First-principles data

At the hybrid DFT (HSE06) level, AsHRb2Zn (space group P21/m, No. 11) shows a lattice constant a of 7.238 Å, a lattice constant b of 4.236 Å, a lattice constant c of 10.10 Å, a density of 3.567 g/cm³, a mean distance to the nearest neighbour of 2.399 Å and a β of the conventional cell of 110.1 °.
According to SCAN+rVV10, Zn at the Cu position in Al6CuTa (space group P4/mmm, No. 123) (1-in-4 replacement) (remark: doubtful: it includes the strain energy of another functional's geometry) has a substitution energy of 0.4 eV.
At the GFN1-xTB (tight binding) level, a neutral missing Se atom (site 1 of 3) in NbS3Se3W2 (space group P3m1, No. 156) (periodic cell with 36 atoms) (remark: doubtful: it relaxed to a cell whose proportions differ from the given one's by over 8%) shows a density of states within about 0.4 eV of the Fermi level of 0.367 states/eV per atom.
According to DFT (r2SCAN), Sb at the Pd position in InPd3 (space group Pm-3m, No. 221) (1-in-24 replacement) has a density of states within about 0.4 eV of the Fermi level of 0.413 states/eV per atom.
According to DFT (LDA), CmPd3 (space group Pm-3m, No. 221) (remark: not the ground state) has a density of states within about 0.2 eV of the Fermi level of 0.484 states/eV per atom, a mean Fermi velocity of 4.405 10⁵ m/s, a spin polarisation near the Fermi level of 3.42 % and a largest spin moment on one atom of 6.555 μB.
According to HISS, a neutral missing Nb atom (site 4 of 6) in Au3Nb13 (space group Pmmm, No. 47) (periodic cell with 32 atoms) has a density of states within about 0.4 eV of the Fermi level of 0.767 states/eV per atom.
According to DFT (PBEsol), Hg at the Ag position in trigonal silver fulminate (AgCNO) (1-in-6 replacement) has a substitution energy of 0.9 eV.
According to DFT (r2SCAN), CdHg2Zn2Te5 (space group C2) has an energy of formation of -0.4 eV per atom.
According to DFT (r2SCAN), Ag2In5 (space group I4/mmm, No. 139) has a density of states within about 0.4 eV of the Fermi level of 0.378 states/eV per atom.
According to optB86b-vdW, a (10-10) slab of MgPb2Se3 (space group P-3m1, No. 164) (10.8 Å thick film) has an ionization potential of 4.6 eV.
According to DFT (PBEsol), BaGeO6Os (space group P312, No. 149) has a calculated band gap of 0.0 eV.
At the SevenNet-l3i5+D3(BJ) (machine-learned potential) level, In at the Sn position (next to 4 S and 2 Se) in Nb2S6Se4Sn3 (space group P1, No. 1) (1-in-6 replacement) shows a substitution energy of -0.2 eV.
According to hybrid DFT (HSE06), N substituting for S (next to 3 Cd and 3 Pb) in Pb2Cd2SnS5 (space group R-3m) (1 in 20) (remark: doubtful: the cells may differ in a second way, such as a distortion that only some of them made, so their differences needn't come from the stated change) has a calculated widest gap near the Fermi level of 1.015 eV.
At the DFT (r2SCAN) level, a neutral missing In atom in Au2InZn2 (space group P4/mbm, No. 127) (30-atom supercell, referenced to the pure elements) shows a defect formation energy of 0.1 eV.
At the DFT (PBEsol) level, a neutral missing O atom in BiCu2LaO2Te2 (space group P4mm, No. 99) (32-atom supercell, referenced to the pure elements) shows a defect formation energy of 4.0 eV.
According to AM05, a (110) slab of Co3MoW2 (space group Pmm2, No. 25) (8.5 Å thick film) (remark: doubtful: it includes the strain energy of another functional's geometry) has a surface energy of 3.0 J/m².
At the PET-OMAD-S+D3(BJ) (machine-learned potential) level, Cd2Cs2PbSe4 (space group C2/m, No. 12) shows an energy of formation of -0.8 eV per atom.
At the SevenNet-l3i5 (machine-learned potential) level, VFe4Pt5 (space group P4/mmm) shows a shear modulus (Hill average) of 64.88 GPa, a Young's modulus (Hill average) of 177.3 GPa, an elastic constant C11 of 309.0 GPa, an elastic constant C12 of 141.8 GPa, an elastic constant C13 of 193.7 GPa and an elastic constant C33 of 341.9 GPa.
According to DFT (PBEsol), Te at the Br position (next to 2 Ca) in Br4CaRb2 (space group C2/m, No. 12) (1-in-20 replacement) has a substitution energy of 3.1 eV.
At the DFT (r2SCAN) level, Pb at the Al position in AlHO5S (space group C2/c, No. 15) (1-in-4 replacement) shows a lattice constant a of 7.223 Å, a lattice constant b of 7.475 Å, a lattice constant c of 7.210 Å, a mean distance from the doped site to its 6 nearest neighbours of 2.315 Å and a change in volume per atom of 9.824 %.
According to hybrid DFT (HSE06), a (100) slab of AsBaFMg (space group P4/nmm, No. 129) (8.7 Å thick film) has a surface energy of 0.7 J/m².
At the DFT (r2SCAN) level, Cd4S4SeZn (space group P1, No. 1) shows a median energy of the optical transitions of 6.065 eV and an energy of mixing from ZnCd4Se5 and ZnCd4S5 in the I-4 structure of 2.360 meV/atom.
At the DFT (r2SCAN) level, Zr at the Ba position in Ba2CuO3 (space group Immm, No. 71) (1-in-10 replacement) shows a density of states within about 0.4 eV of the Fermi level of 0.186 states/eV per atom.
At the HISS level, phi-AgIn2 (space group I4/mcm, No. 140) (remark: doubtful: the k-mesh, or the interpolation on it, may be too coarse) shows a density of states within about 0.4 eV of the Fermi level of 0.304 states/eV per atom.